DFT results

[r2SCAN] Ir₂ZnAl, (110)-oriented film, thickness ~13 Å, Cu replacing the outermost Ir atoms: work function = 4.75 eV
[HSE06] Sr2AlO4 (I4/mmm), (001) surface, 12.4 Å film: work function = 4.67 eV